According to r2SCAN with HSE06 band edges, the Y5Si3–4H-SiC(000-1) interface (remark: this method failed its lab check) has an electron barrier of 2.67 eV and a hole barrier of 0.46 eV.
At the r2SCAN+rVV10 with HSE06 band edges level, R-3c AlF3(10-14) on I-42d CuAlTe2(110) shows a valence offset (film less substrate) of -7.42 eV and a conduction offset (film less substrate) of 1.21 eV.
At the r2SCAN+rVV10 with HSE06 band edges level, a cubic TiIr3(110)/orthorhombic Ca2SnO4(101) stack (remark: this method failed a lab check: a barrier's change between two metals on one substrate) shows an electron barrier of 1.78 eV and a hole barrier of 2.69 eV.
According to r2SCAN+rVV10, zinc-blende AlSb(111)B with a γ′-Cu3Al(100) overlayer (remark: this method failed a lab check: work of separation) has a work of separation of 1.51 J/m².
At the r2SCAN+rVV10 with HSE06 band edges level, the tetragonal ZnSnP2(110)/cubic ScPdSb(110) interface shows a valence offset (film less substrate) of -0.69 eV and a conduction offset (film less substrate) of 0.63 eV.
At the r2SCAN+rVV10 level, F-43m ZnTe(110) on P4/nmm BaZrN2(001) shows a work of separation of 0.29 J/m², a shortest distance across of 3.54 Å and an interface dipole of 0.82 eV.
According to r2SCAN, the Ta2B–InGaAs2(001) interface has an interface energy of 1.44 J/m².
According to r2SCAN with hybrid band edges, amorphous Ca2La2O5/4H-SiC (remark: a learned potential made the glass; this method failed a lab check: barrier for electrons) has an electron barrier of -0.136 eV.